Simulation summary

We ran HSE06 with spin–orbit coupling on hole carriers in Rh1 Sn1 Te1 [P2₁/c] and found that its highest power factor over relaxation time (300 K) is 18 ×10¹⁰ W/(m K² s), its highest power factor over relaxation time (600 K) is 49 ×10¹⁰ W/(m K² s) and its highest power factor over relaxation time (900 K) is 76 ×10¹⁰ W/(m K² s).

When Cu2 Mo1 O4 [Fd3̄m] is calculated with DFT (r2SCAN), the static dielectric constant is 15.0.

We ran DFT (r2SCAN) on Ga1 O24 P6 Sb3 [R3] and found that its rms displacement at 298 K (O, c) is 0.103 Å and its rms displacement at 298 K (O, perpendicular to c) is 0.096 Å.

When indium(II) sulfide (InS) [P6₃/mmc] (300 K) is calculated with r²SCAN+rVV10, the median speed (heat carriers along the best direction) is 1.5 km/s and the median lifetime (heat carriers along the best direction) is 39 ps.

We ran r²SCAN with spin–orbit coupling on holes in Cu2GaAlSe4 [I-4] (remark: The undoped crystal's own electrons and holes change the coefficient by 10 μV/K or more up to 10¹⁸ per cm³ at 900 K, and the second set's often at heavier doping and lower temperature too. Those values hang on the gap, and on giving electrons and holes the same relaxation time. r2SCAN usually makes a gap too narrow. HSE06 gives these bands a gap of 1.73 eV) and found that its Seebeck coefficient at 300 K (doping 1e+18 per cm³) is 496 μV/K, its Seebeck coefficient at 300 K (doping 1e+19 per cm³) is 308 μV/K, its Seebeck coefficient at 300 K (doping 1e+20 per cm³) is 164 μV/K and its Seebeck coefficient at 300 K (doping 1e+21 per cm³) is 76 μV/K.

When Dy4 S4 Te3 [C2/m] is calculated with hybrid DFT (HSE06), the electronic permittivity is 7.32, the refractive index is 2.71, the birefringence is 0.319, the reflectance below the gap is 0.212 and the electronic polarisability is 48.5 Å³ per formula unit.

We ran DFT (r2SCAN) on Ga1 O6 Tb3 [Cmc2₁] and found that its elastic constant (C44) is 61.2 GPa, its elastic constant (C55) is 53.2 GPa and its elastic constant (C66) is 52.3 GPa.

We ran DFT (r2SCAN) on As1 Mg2 Na2 P1 [P4mm] and found that its rms displacement at 298 K (P, c) is 0.099 Å and its rms displacement at 298 K (P, perpendicular to c) is 0.098 Å.

We ran r²SCAN+U on Ni1 O6 Pt3 [Cmmm] (remark: has imaginary modes) and found that its most imaginary phonon frequency is -69 cm-1 and its highest phonon frequency is 789 cm-1.

When Ba1 Cu1 O7 P2 [P1̄] (600 K) is calculated with DFT (r2SCAN), the lattice thermal conductivity (a) is 2.0 W/(m K), the lattice thermal conductivity (b) is 0.73 W/(m K) and the lattice thermal conductivity (c) is 1.1 W/(m K).

We ran DFT (r2SCAN) on Bi1 C4 N4 Rb1 S4 [P2₁2₁2] and found that its rms displacement at 298 K (C, a) is 0.156 Å, its rms displacement at 298 K (C, b) is 0.147 Å, its rms displacement at 298 K (C, c) is 0.155 Å, its rms displacement at 298 K (N, a) is 0.165 Å, its rms displacement at 298 K (N, b) is 0.160 Å and its rms displacement at 298 K (N, c) is 0.179 Å.

When NaMgAs [P4/nmm] (at 300 K) is calculated with DFT (r2SCAN), the lattice thermal conductivity is 2.3 W/(m K), the isotopically pure lattice thermal conductivity is 2.4 W/(m K), the lattice thermal conductivity in 100 nm grains is 1.9 W/(m K), the lattice thermal diffusivity is 1.4 mm²/s, the isochoric heat capacity is 1.70 MJ/(m³ K) and the heat capacity weighted anharmonic linewidth percent of frequency is 5.6.

When B2 Ba1 Ge1 Se6 [P1] (600 K) is calculated with DFT (r2SCAN), the frequency below which heat is carried (50%) is 33 cm-1 and the frequency below which heat is carried (90%) is 111 cm-1.

When B6 Ga4 O15 [R3] is calculated with DFT (r2SCAN), the vibrational free energy (50 K) is 109 meV/atom, the vibrational free energy (100 K) is 108 meV/atom, the vibrational free energy (200 K) is 103 meV/atom, the vibrational free energy (298 K) is 93 meV/atom, the vibrational free energy (600 K) is 32 meV/atom and the vibrational free energy (1000 K) is -96 meV/atom.

We ran HSE06 with spin–orbit coupling on CB electrons in β1-K₂ThF₆ and found that its Seebeck coefficient at 900 K (doping 1e+18 per cm³) is -669 μV/K, its Seebeck coefficient at 900 K (doping 1e+19 per cm³) is -471 μV/K, its Seebeck coefficient at 900 K (doping 1e+20 per cm³) is -276 μV/K and its Seebeck coefficient at 900 K (doping 1e+21 per cm³) is -99 μV/K.

When dicalcium germanate (Ca₂GeO₄) [Fddd] is calculated with DFT (r2SCAN) (remark: without LO-TO splitting), the highest zone-center phonon frequency is 764 cm⁻¹.